| formula | symmetry | system | method | remark | result |
|---|---|---|---|---|---|
| Ru7Al | Fm-3m | +4.5% shear strain between [110] and [001] | DFT-r2SCAN | - | mean distance to the nearest neighbour 2.640 Å; shortest distance from Ru to its first shell of neighbours 2.640 Å; longest distance from Ru to its first shell of neighbours 2.725 Å |
| In2Ga3As2Sb3 | No. 160 | on the lattice of In2Ga3P2Sb3 | DFT-r2SCAN | - | mean distance to the nearest neighbour 2.577 Å; mean distance from the As site to its 4 nearest neighbours 2.570 Å |
| TaTi2Se4Te2 | No. 156 | +2% biaxial strain in the (0001) plane, other dimensions held | r²SCAN+D3(BJ) | - | mean distance to the nearest neighbour 2.669 Å; shortest distance from Ti to its first shell of neighbours 2.606 Å; longest distance from Ti to its first shell of neighbours 2.617 Å |
| L21 Co2FeSi | - | +3% uniaxial strain along [111], other dimensions held | DFT-PBEsol | - | mean distance to the nearest neighbour 2.408 Å; shortest distance from Fe to its first shell of neighbours 2.411 Å; longest distance from Fe to its first shell of neighbours 2.466 Å |
| Mo2TiSe3Te3 | No. 8 | on the lattice of Hf2TiSe3Te3 | r²SCAN+rVV10 | - | mean distance to the nearest neighbour 2.592 Å; mean distance from the Mo site to its 6 nearest neighbours 2.700 Å |
| NaGaTe2 | No. 166 | on the lattice of NaScTe2 | DFT-r2SCAN | - | mean distance to the nearest neighbour 2.991 Å; mean distance from the Ga site to its 6 nearest neighbours 2.898 Å |
| MnP-type PdSi | No. 62 | +2.25% uniaxial strain along [010], other dimensions held | DFT-r2SCAN | - | mean distance to the nearest neighbour 2.441 Å; shortest distance from Pd to its first shell of neighbours 2.441 Å; longest distance from Pd to its first shell of neighbours 2.943 Å |
| Mn3Ru4Zn | No. 166 | on the lattice of Ta3Ru4Zn | DFT-PBEsol | - | mean distance to the nearest neighbour 2.644 Å; mean distance from the Mn site to its first shell of neighbours 2.814 Å |
| WTiSeS3 | - | 2D sheet | DFT-r2SCAN | - | mean distance to the nearest neighbour 2.427 Å; height between the outermost atoms 3.237 Å; lattice constant a 3.265 Å; lattice constant b 5.748 Å; mean distance from the Ti site to its 6 nearest neighbours 2.479 Å |
| NbCo4Mo5 | No. 123 | on the lattice of NbW4Mo5 | DFT-r2SCAN | - | mean distance to the nearest neighbour 2.738 Å; mean distance from the Co site to its 8 nearest neighbours 2.729 Å |
| In5AlP5As | P3m1 | on the lattice of In5AlP5Sb | DFT-r2SCAN | - | mean distance to the nearest neighbour 2.546 Å; mean distance from the As site to its 4 nearest neighbours 2.632 Å |
| γ-MnS | - | spins up-down-up-down | DFT-PBEsol | - | mean distance to the nearest neighbour 2.397 Å |
| Pd6InGe | No. 139 | on the lattice of Au6InGe | DFT-r2SCAN | - | mean distance to the nearest neighbour 2.731 Å; mean distance from the Pd site to its 10 nearest neighbours 2.905 Å |
| BaPbHf2O6 | No. 25 | +4.5% shear strain between [001] and [010] | DFT-PBEsol | - | mean distance to the nearest neighbour 2.170 Å; shortest distance from O to its first shell of neighbours 2.014 Å; longest distance from O to its first shell of neighbours 2.136 Å |
| SnPb2TeO4Br2 | No. 38 | +2.4% biaxial strain in the (100) plane, other dimensions held | DFT-HSE06 | - | mean distance to the nearest neighbour 2.391 Å; shortest distance from Te to its first shell of neighbours 1.997 Å; longest distance from Te to its first shell of neighbours 1.997 Å |
| BaCu2Si | No. 59 | on the lattice of BaNi2Si | DFT-r2SCAN | - | mean distance to the nearest neighbour 2.576 Å; mean distance from the Cu site to its 6 nearest neighbours 2.417 Å |
| Nb4In3 | I4/mmm | on the lattice of Nb4Al3 | DFT-r2SCAN | - | mean distance to the nearest neighbour 2.770 Å; mean distance from the In site to its 10 nearest neighbours 2.889 Å |
| SrSnO3 | No. 127 | on the lattice of CaSnO3 | DFT-r2SCAN | - | mean distance to the nearest neighbour 2.127 Å; mean distance from the Sr site to its 8 nearest neighbours 2.670 Å |
| orthorhombic CsPbBr3 | - | -2.4% uniaxial strain along [010], other dimensions held | DFT-r2SCAN | - | mean distance to the nearest neighbour 3.101 Å; shortest distance from Br to its first shell of neighbours 2.864 Å; longest distance from Br to its first shell of neighbours 3.236 Å |
| SiO2 | No. 19 | +1% biaxial strain in the (001) plane, other dimensions held | DFT-PBEsol | - | mean distance to the nearest neighbour 1.619 Å; shortest distance from O to its first shell of neighbours 1.619 Å; longest distance from O to its first shell of neighbours 1.620 Å |
| SnZrO3 | No. 99 | +1% uniaxial strain along [110], other dimensions held | DFT-r2SCAN | doubtful | mean distance to the nearest neighbour 2.102 Å |
| γ-TiCu | No. 129 | +0.75% shear strain between [001] and [100] | DFT-r2SCAN | - | mean distance to the nearest neighbour 2.573 Å; shortest distance from Cu to its first shell of neighbours 2.531 Å; longest distance from Cu to its first shell of neighbours 2.717 Å |
| DyLi2Pb | No. 225 | on the lattice of DyPd2Pb | DFT-PBEsol | - | mean distance to the nearest neighbour 2.936 Å; mean distance from the Li site to its 8 nearest neighbours 2.936 Å |
| Ti3SeTe5 | No. 156 | on the lattice of Zr3SeTe5 | rev-vdW-DF2 | - | mean distance to the nearest neighbour 2.765 Å; mean distance from the Ti site to its 6 nearest neighbours 2.780 Å |